- MgCdTeSe (R3m, no. 160): r²SCAN electron-phonon contribution to the band gap temperature coefficient at room temperature (fixed lattice) -0.55 meV/K, zero-point vibrational correction to the bandgap without lattice expansion -70 meV, explicit electron-phonon contribution to the Eg shift at room temperature (zero-point plus thermal) -204 meV
- MgSb2O4 (P42/mbc, no. 135): r²SCAN electron-phonon contribution to the band gap temperature coefficient at room temperature (fixed lattice) -0.51 meV/K, zero-point vibrational correction to the bandgap without lattice expansion -329 meV, explicit electron-phonon contribution to the Eg shift at room temperature (zero-point plus thermal) -414 meV
- alpha-SrSiO3 (C2/c): r²SCAN thermal-expansion term (dE_g/dT)_TE at room temperature -0.16 meV/K, implicit (lattice dilation) part of the zero-point bandgap correction -33 meV, band gap shift at room temperature due to zero-point and thermal lattice expansion -65 meV
- BaCaGa4O8 (Imm2, no. 44): r²SCAN thermal-expansion term (dE_g/dT)_TE at room temperature -0.04 meV/K, implicit (lattice dilation) part of the zero-point bandgap correction -17 meV, band gap shift at room temperature due to zero-point and thermal lattice expansion -24 meV
- ordered GeSe0.5S0.5 (P21/m, no. 11): r²SCAN electron-phonon contribution to the band gap temperature coefficient at room temperature (fixed lattice) -0.25 meV/K, zero-point vibrational correction to the bandgap without lattice expansion -60 meV, explicit electron-phonon contribution to the Eg shift at room temperature (zero-point plus thermal) -109 meV
- BaAuSeF (Cmme, no. 67): r²SCAN electron-phonon contribution to the band gap temperature coefficient at room temperature (fixed lattice) -0.30 meV/K, zero-point vibrational correction to the bandgap without lattice expansion -106 meV, explicit electron-phonon contribution to the Eg shift at room temperature (zero-point plus thermal) -167 meV
- B6P (R-3m, no. 166): r²SCAN electron-phonon contribution to the band gap temperature coefficient at room temperature (fixed lattice) -0.19 meV/K, zero-point vibrational correction to the bandgap without lattice expansion -156 meV, explicit electron-phonon contribution to the Eg shift at room temperature (zero-point plus thermal) -178 meV
- Sr6TiO8 (Fm-3m, no. 225): r²SCAN temperature coefficient of the band gap at room temperature -1.10 meV/K, zero-point renormalisation (ZPR) of Eg -619 meV, ΔEg at room temperature relative to the static-lattice gap -780 meV, band gap shift ΔEg at room temperature relative to 0 K -161 meV, orientationally averaged clamped-ion permittivity 3.60
- diamond cubic Si (Fd-3m): r²SCAN electron-phonon contribution to the band gap temperature coefficient at room temperature (fixed lattice) -0.22 meV/K, zero-point vibrational correction to the bandgap without lattice expansion -62 meV, explicit electron-phonon contribution to the Eg shift at room temperature (zero-point plus thermal) -100 meV
- SrTaSbO6 (P-31c, no. 163): r²SCAN electron-phonon contribution to the band gap temperature coefficient at room temperature (fixed lattice) -0.87 meV/K, zero-point vibrational correction to the bandgap without lattice expansion -585 meV, explicit electron-phonon contribution to the Eg shift at room temperature (zero-point plus thermal) -741 meV
- GaAlSb2 (I-42d): r²SCAN thermal-expansion term (dE_g/dT)_TE at room temperature -0.01 meV/K, implicit (lattice dilation) part of the zero-point bandgap correction -8 meV, band gap shift at room temperature due to zero-point and thermal lattice expansion -6 meV
- monoclinic Ga2S3 (Cc, no. 9): r²SCAN temperature coefficient of the band gap at room temperature -1.02 meV/K, zero-point renormalisation (ZPR) of Eg -189 meV, ΔEg at room temperature relative to the static-lattice gap -404 meV, band gap shift ΔEg at room temperature relative to 0 K -215 meV, orientationally averaged clamped-ion permittivity 5.50 [observed: Ga2S3 (γ, F-43m): electronic permittivity = 5.8 (298 K, infrared reflectivity)]